First-principles data

| Crystal | Space group | Method | Remark | Result |
|---|---|---|---|---|
| intermetallic Ta₃Co₂ | #139 | DFT (PBEsol) | without LO-TO splitting | highest zone-center phonon 222 cm⁻¹ |
| Ta₃Si₄Ge₂ | #5 | SCAN+rVV10 | - | density of states within about 0.2 eV of the Fermi level 0.355 states/eV per atom |